Simulation summary

According to r²SCAN ΔSCF on r²SCAN+rVV10 geometries, a surface O atom (bonded to Si, and to Ru of the adsorbate; 0.3 Å below the adsorbate-free surface's top heavy atom) beside the adsorbed product of the step O-H* + Ru(EtCp)(dmpd) → O-Ru(dmpd)* + EtCpH (dmpd = 2,4-dimethylpentadienyl) on α-cristobalite SiO₂(101) surface with 4.9 single silanol groups per nm² (adsorption density 0.61 nm⁻²) (remark: its lab check passed, but had no case like this; the product may have lower forms) has an O 1s binding energy (referenced to the vacuum level of the adsorbate-free surface, calibrated to one measured line) of 535.71 eV, a XPS chemical shift of O 1s from the substrate component of -2.26 eV, an initial-state contribution to the O 1s core-level shift relative to the substrate peak of -1.32 eV and a final-state (screening) contribution to the O 1s binding energy shift from the substrate line of -0.94 eV.